crystal	space group	functional	calculated band gap [eV]	expt.
HfZrMo2W2	Imm2	WC	0.00	-
NaBiO₃	R3̄c	HSE06@PBE	1.31	NaBiO3 (R-3): band gap = 2.53 eV